1. Be$_{2}$CaAs$_{2}$ (P$\bar{3}$m1), (11$\bar{2}$0) facet, d$_{slab}$ = 7.7 Å: HSE06@PBE calculated energy band gap 2.10 eV
2. MgSiO3 (R3c), (11-20) surface, 4.8 Å film: GGA-PBEsol EA 2.96 eV
3. InAgCs$_{2}$Cl$_{6}$ double perovskite: GGA-PBEsol bulk modulus B 33 GPa
4. CoMnTaSc (P4mm), (1 1 0) facet, d$_{slab}$ = 10.8 Å: SevenNet-0 (machine-learned potential) γ$_{surf}$ 1.70 J m⁻²
5. ordered Ga$_{0.5}$Al$_{0.5}$N (Cm), tin-on-aluminum substitution (SnAl) (site 2 of 3), 16.7% Sn-doped: GGA-PBEsol lattice parameter a 11.76 Å, cell parameter along the b axis 3.192 Å, c 7.584 Å, mean dopant-site bond length (CN = 4) 2.116 Å, relative change in volume per atom 4.688 %
6. ordered FeS$_{0.5}$Se$_{0.5}$ (P4/nmm), biaxially strained by +1.5% in the (001) plane: r2SCAN meta-GGA (remark: doubtful) DOS within ~0.4 eV of E$_{F}$ 0.640 states/eV per atom
7. Te, thin film exposing the (10$\bar{1}$1) face, about 15 Å thick, with selenium in place of the outermost tellurium: GGA-PBE DOS within ~0.2 eV of E$_{F}$ 0.506 states/eV per atom
8. Cs3TlPb4Br12 (Pm): AM05 electron effective mass 0.61 mₑ
9. ZnCd$_{2}$S$_{2}$Se (I$\bar{4}$m2), (1 0 0) facet, d$_{slab}$ = 4.1 Å: r2SCAN meta-GGA ionization energy 5.90 eV
10. Sn$_{8}$CuAu (C222), (1 0 0) facet, d$_{slab}$ = 12.9 Å: GGA-PBEsol γ$_{surf}$ 0.68 J m⁻²
11. BiSbSeTe$_{2}$ (R3m): PBE0@PBE calculated direct band gap 0.500 eV
12. rock salt AlN, (0 0 1) facet, d$_{slab}$ = 4.0 Å: r2SCAN meta-GGA γ$_{surf}$ 1.54 J m⁻²
13. ordered AlP$_{0.4}$As$_{0.6}$ (Cm), (0 1 0) facet, d$_{slab}$ = 7.9 Å: GGA-PBEsol EA 4.40 eV
14. chalcopyrite InCuSe$_{2}$, (1 1 0) facet, d$_{slab}$ = 6.1 Å: GGA-PBE γ$_{surf}$ 0.34 J m⁻²
15. vacancy-ordered double perovskite SnRb$_{2}$Br$_{6}$ (Fm$\bar{3}$m), (1 1 1) facet, d$_{slab}$ = 19.1 Å: revPBE+D3(BJ) (remark: doubtful: it includes the strain energy of another functional's geometry) γ$_{surf}$ 0.18 J m⁻²
16. FeB4 (Pnnm), (010) surface, 10.5 Å film: DFT-LDA (remark: doubtful) DOS within ~0.2 eV of E$_{F}$ 0.264 states/eV per atom
17. Ta$_{3}$As$_{2}$P (Imm2), (0 1 0) facet, d$_{slab}$ = 5.1 Å: GGA-PBEsol average distance from each atom to its closest neighbor 2.518 Å, extent of the slab's atomic coordinates along the surface normal 3.788 Å, minimum nearest-neighbour distance 2.448 Å
18. HfSTe (P3m1), sheet, 1 layer: rev-vdW-DF2 cleavage energy 0.34 J m⁻²
19. ordered BiSbSe$_{1.5}$Te$_{0.5}$S (Pm): PBE+D3(BJ) theoretical density 6.637 g/cm^3, average distance from each atom to its closest neighbor 2.817 Å, lattice parameter a 7.045 Å, cell parameter along the b axis 4.071 Å, c 9.793 Å, lattice parameter β (conventional cell) 103.8 deg
20. ZnSiAsBi (R3m), (11$\bar{2}$0) facet, d$_{slab}$ = 4.2 Å: vdW-DF-C09 calculated direct band gap 0.784 eV
21. LiAgCl$_{2}$ (R$\bar{3}$m), (10$\bar{1}$0) facet, d$_{slab}$ = 5.4 Å: GGA-PBE calculated energy band gap 2.56 eV
22. InSc$_{2}$N$_{3}$ (Immm), (0 1 0) facet, d$_{slab}$ = 9.2 Å: PET-MAD-S 1.6 (machine-learned potential) γ$_{surf}$ 1.21 J m⁻²
23. B3N2P (P3m1), (11-20) surface, 8.3 Å film: GGA-PBEsol work function 4.59 eV
24. SnAgTeSe (R3m): MACE-MPA-0 (machine-learned potential) bulk modulus B 48 GPa